Calculated properties

Formula, Space group, Theory, Remark, Formation energy [eV atom⁻¹]
CaHgCl2, "R-3m, no. 166", PET-MAD-S 1.6 (machine-learned potential), -, -1.97
Nb3As, "Pm-3n, no. 223", r2SCAN meta-GGA, -, -0.44
WVTe4, R3m, r2SCAN meta-GGA, doubtful: it includes the strain energy of another functional's geometry, -0.24
HgGeS, "P3m1, no. 156", r²SCAN+rVV10, -, -0.15
Ag4In3GaO8, "P-3m1, no. 164", vdW-DF-C09, doubtful: it includes the strain energy of another functional's geometry, -1.19
Sc2Co3Ir, "R-3m, no. 166", HSE06 hybrid DFT, -, -0.09
Al4AsS3, "I4/mmm, no. 139", optB86b-vdW, doubtful: it includes the strain energy of another functional's geometry, -0.65
PbCd4Se5, "Imm2, no. 44", WC, doubtful: it includes the strain energy of another functional's geometry, -0.48
MoWSe2Te2, "P3m1, no. 156", DFT (PBEsol), doubtful: it includes the strain energy of another functional's geometry, -0.33
LuSc2S3, P-3m1, MS1, -, -1.90
ordered Ta0.5Nb0.5N, "Pmma, no. 51", MS-B86bl, -, -0.97
CaCu4Zn2, "I4/mmm, no. 139", r2SCAN meta-GGA, -, -0.13
InGa4N3As2, "R3m, no. 160", vdW-DF2, -, 0.00
AuCd-type MoIr, -, DFT-LDA, -, -0.36
GeSi3C3Sn, Cm, r²SCAN+SOC, -, 0.26
NbTa2Mo6, "P-31m, no. 162", PET-OMat-S (machine-learned potential), -, -0.10
K6OTe2, "Fm-3m, no. 225", DFT (PBEsol), -, -1.03
Cd2Zn4S3Se3, "P3m1, no. 156", PET-OMAD-S (machine-learned potential), -, -0.65
Hg2SnGeAs2P2, "C2, no. 5", DFT-LDA, -, 0.01
Ti5SnIn2O2, "I4/mmm, no. 139", DFT (PBEsol), -, -1.06
Cu2CdGeSTe3, "Cm, no. 8", rSCAN, doubtful: it includes the strain energy of another functional's geometry, -0.28
InAl4NAs4, "Imm2, no. 44", r²SCAN+SOC, -, -0.53
GaAl2BP4, "Pmm2, no. 25", BEEF-vdW, -, -0.39
Cs2CaS2, "Ibam, no. 72", r²SCAN+D3(BJ)-ATM, -, -1.74